DFT results

the reaction SiI3* → SiI2* + I* on Si-terminated Mo3Si(110)
functional: r2SCAN+rVV10//rev-vdW-DF2
remark: the same calculation in rev-vdW-DF2 missed its lab check
energy barrier for the surface reaction from the adsorbed initial state: 0.18 eV

the reaction SiH2Cl* → SiHCl* + H* on Ni/Si-terminated NiSi(111)
functional: RPBE//rev-vdW-DF2
energy barrier for the surface reaction from the adsorbed initial state: 0.51 eV

CH₃CHCH₂* dissociation to CH₃CHCH* and H* on Mo/Si-terminated t-MoSi₂(110)
functional: rev-vdW-DF2
remark: this method missed its lab check
energy barrier for the surface reaction from the adsorbed initial state: 0.58 eV
transition-state energy relative to the gas-phase reactant: -0.65 eV

the reaction CH3C(CH)O* → CH3C(C)O* + H* on Ru(10-15)
functional: r2SCAN+rVV10//rev-vdW-DF2
remark: the same calculation in rev-vdW-DF2 missed its lab check; the top lies below the separated reactants or products
energy barrier for the surface reaction from the adsorbed initial state: -0.01 eV

Mo(CO)(NO)* dissociation into Mo(NO)* and CO* on Mo(110)
functional: rev-vdW-DF2
remark: this method missed its lab check
energy barrier for the surface reaction from the adsorbed initial state: 1.24 eV

C₂H₂(ads) → 2 CH(ads) on Rh(111) with 23.8 preadsorbed B atoms per nm², 1.01 nm² of surface per periodic cell
functional: optB88-vdW//rev-vdW-DF2
remark: the same calculation in rev-vdW-DF2 missed its lab check on clean surfaces' barriers; the surface itself rearranges; the layer rearranges into a lower form than its reference; the layer has a lower arrangement that the search missed; counts from the reactant's rearranged layer; the top may be too high, as its layer is in a higher form than the reactant's
energy barrier for the surface reaction from the adsorbed initial state: 1.07 eV
reverse E_a relative to isolated adsorbed products: 0.98 eV

decomposition of adsorbed Al(C₂H₅)₃Cl to adsorbed Al(C₂H₅)₂Cl and adsorbed C₂H₅ on Al/Rh-terminated RhAl(110)
functional: r2SCAN+rVV10//rev-vdW-DF2
remark: the same calculation in rev-vdW-DF2 missed its lab check
energy barrier for the surface reaction from the adsorbed initial state: 0.23 eV

CCHCCHCO* dissociation into CHCCHC* and CO* on Ir(111)
functional: r2SCAN+rVV10//rev-vdW-DF2
remark: the same calculation in rev-vdW-DF2 missed its lab check
energy barrier for the surface reaction from the adsorbed initial state: 0.75 eV

decomposition of adsorbed SiHCH₂CHCH₂ to adsorbed CH₂CHCH₂ and adsorbed SiH on Co/Si-terminated CoSi(100)
functional: rev-vdW-DF2
remark: this method missed its lab check
energy barrier for the surface reaction from the adsorbed initial state: 1.02 eV

cyclo[CH(SiCl₃)CHCHCHCH]* ⟶ cyclo[CH(SiCl₂)CHCHCHCH]* + Cl* on CoSi₂(111) with Si termination
functional: r2SCAN+rVV10//rev-vdW-DF2
remark: the same calculation in rev-vdW-DF2 missed its lab check
energy barrier for the surface reaction from the adsorbed initial state: 1.27 eV
transition-state energy relative to the gas-phase reactant: 0.39 eV

reaction Al(N(CH3)2)2(Me-amd)* → Al(N(CH3)2)(Me-amd)* + N(CH3)2* on Al-terminated θ-CuAl2(001), Me-amd: N,N'-dimethylacetamidinate
functional: rev-vdW-DF2
remark: this method missed its lab check
energy barrier for the surface reaction from the adsorbed initial state: 1.08 eV
transition-state energy relative to the gas-phase reactant: -1.49 eV

reaction TaNF* → TaN* + F* on N-terminated ε-TaN(10-11)
functional: rev-vdW-DF2
remark: this method missed its lab check
energy barrier for the surface reaction from the adsorbed initial state: 0.97 eV

CH₂CHCH* → CHCHCH* + H* on the Si-terminated NiSi₂(111) surface
functional: rev-vdW-DF2
remark: this method missed its lab check
energy barrier for the surface reaction from the adsorbed initial state: 1.17 eV

loss of one H atom from adsorbed WH₂ to the W(110) surface, leaving WH* and H*
functional: r2SCAN+rVV10//rev-vdW-DF2
remark: the same calculation in rev-vdW-DF2 missed its lab check
energy barrier for the surface reaction from the adsorbed initial state: 0.55 eV

the reaction CH3Cl* → CH3* + Cl* on Si-terminated MnP-type RhSi(011) (axes b < a < c)
functional: optB88-vdW//rev-vdW-DF2
remark: the same calculation in rev-vdW-DF2 missed its lab check
energy barrier for the surface reaction from the adsorbed initial state: 0.64 eV
transition-state energy relative to the gas-phase reactant: 0.17 eV